With r²SCAN, we obtain for an In atom (bonded to 5 O; 3.98 Å from the defect) at an O vacancy holding one H (charge -1; as H on metal; the missing O was bonded to 1 Ga and 2 Zn; nearest metals Ga at 1.8 Å, Zn at 2.0 Å, Zn at 2.7 Å, Ga at 3.0 Å and Ga at 3.3 Å) in a-InGaZnO$_{4}$ obtained at a quenching rate of 3 K ps⁻¹ (remark: such values missed their lab check, which had only other elements; a learned potential made the glass; metals trap two of the electrons, and in HSE06 such forms are almost never as stable as charge +1; includes a lasting rearrangement of the glass) a quadrupole coupling C_Q of ¹¹⁵In of 92 MHz and a field-gradient asymmetry η of 0.62.